Relaxed structures from a DFT study of interstitial Zn in In3AlAs4 (P-43m)

They can include metastable forms and reference structures, such as a clean host or a free molecule. Learned potentials proposed many of the starting structures, and made any amorphous part.

A periodic cell (Al6As24In18Zn), relaxed in r2SCAN+rVV10:
49
Lattice="-5.9727 -5.9727 5.9727 -5.9727 5.9727 5.9727 -5.9727 0 -11.9455" pbc="T T T"
In -8.92 -0.009 -8.97
As -7.367 1.41 -7.409
In -8.953 -2.885 -5.975
Al -5.948 0.011 -5.953
In -8.954 2.907 -5.967
As -10.516 -4.469 -4.491
As -7.383 -1.396 -4.51
As -10.532 1.397 -4.53
As -4.485 1.388 -4.527
In -5.94 -2.952 -2.967
In -8.978 -0.012 -2.958
In -2.912 -0.023 -2.982
In -11.896 3.08 -3.041
In -11.969 -2.894 -2.937
In -5.936 2.883 -2.939
As -13.35 1.514 -1.484
As -10.526 -1.405 -1.364
As -4.515 -1.402 -1.431
As -7.424 1.397 -1.394
As -10.494 4.578 -1.417
In -8.956 -2.98 0.028
Al -17.865 0.021 -0.012
Zn -14.923 -0.005 0.001
Al -11.985 0.027 0.017
Al -5.966 -0.007 0.002
In -8.972 2.975 0.005
As -7.419 -1.398 1.435
As -10.545 1.445 1.445
As -4.5 1.386 1.399
As -7.38 4.494 1.415
As -13.348 -1.483 1.485
In -5.984 2.881 2.936
In -5.987 -2.95 2.967
In -9.02 -0.022 2.992
In -14.89 0.04 3.057
As -7.355 -4.525 4.533
As -4.555 -1.391 4.517
As -7.441 1.394 4.529
As -4.553 4.49 4.491
As -10.528 -1.477 4.568
As -13.331 1.475 4.577
In -8.95 2.99 5.947
In -8.934 -3.001 5.972
Al -11.943 -0.022 5.977
Al -5.992 0.011 5.963
As -7.386 4.568 7.344
As -7.413 -1.401 7.397
As -10.548 1.472 7.373
In -8.979 0.046 8.895

A periodic cell (Al6As24In18Zn, charge +1, atomic moments summing to 0.5 μB), relaxed in r2SCAN+rVV10:
49
Lattice="-5.9727 -5.9727 5.9727 -5.9727 5.9727 5.9727 -5.9727 0 -11.9455" pbc="T T T"
As -7.427 1.416 -7.403
In -8.968 -2.977 -6.05
Al -5.945 0.037 -6.002
In -8.969 2.987 -5.979
As -10.533 1.444 -4.557
As -10.523 -4.551 -4.549
As -7.399 -1.423 -4.542
As -4.546 1.429 -4.528
In -12.025 -2.982 -2.992
Zn -8.962 -3.01 -2.98
In -2.979 0 -2.983
In -8.956 0.091 -2.989
In -11.957 2.995 -3.001
As -10.516 -1.418 -1.433
As -4.524 -1.417 -1.413
As -13.371 1.428 -1.447
As -7.383 1.443 -1.418
As -10.527 4.518 -1.418
Al -11.973 0.039 0.028
Al -5.962 0.003 0.004
In -8.947 2.985 0.006
In -8.948 -2.979 0.071
As -13.362 -1.452 1.417
As -7.383 -1.414 1.444
As -1.445 -1.433 1.427
As -10.488 1.414 1.428
As -4.547 1.437 1.427
As -7.409 4.539 1.439
In -11.935 -2.978 2.997
In -5.97 -2.996 2.984
In -14.933 -0.077 2.985
In -8.944 -0.002 3.003
In -3.001 0 2.967
In -11.86 2.99 2.987
In -5.973 2.986 2.984
As -7.4 -4.545 4.536
As -10.499 -1.436 4.544
As -4.562 -1.411 4.527
As -13.363 1.421 4.542
As -7.397 1.438 4.542
Al -6.006 5.93 5.934
In -8.955 -3.001 5.97
Al -11.909 -0.043 6.009
Al -5.982 0.005 5.967
In -8.96 2.972 5.976
As -7.418 -1.416 7.385
As -10.514 1.426 7.409
In -8.965 -0.002 8.955
As -10.509 -1.436 10.504
